Calculated properties

formula, space group, case, theory, result
Ti2K2Sb2O, "I4/mmm, tetragonal", "double counting: fixed, kelvin: 600", "PBEsol+DMFT at 600 K with a fixed double counting, paramagnetic", "paramagnet's gap by DMFT 0.0 eV; mass enhancement by DMFT 1.6; electronic heat capacity coefficient γ by DMFT, per formula unit 17.1 mJ/(mol K²); paramagnet's largest lasting local moment along one axis by DMFT 0.4 μB; largest instantaneous local moment along one axis by DMFT 1.56 μB"
cubic Rb2TeBr6, -, -, AFQMC on cohesion (against r2SCAN+rVV10), correction by AFQMC to the cohesive energy -0.08 eV per atom
Cs2NaGaBr6, Fm-3m, -, r2SCAN+rVV10, calculated band gap 2.0 eV
2H-AuAlO2, P63/mmc, -, r2SCAN, volume 11 Å³ per atom
CuNi4Hf, "F-43m, cubic", -, r2SCAN, magnetic moment 0.0 μB per atom
YAlCl6, P312, -, r2SCAN+rVV10, volume 26 Å³ per atom
ScZrCoNiGa2, Pmn21, no spin, PBE, volume 16 Å³ per atom
Eu2MgCl6, P-3, -, r2SCAN, density 4.25 g/cm³; energy above competing phases 50 meV/atom; cohesive energy 4.05 eV/atom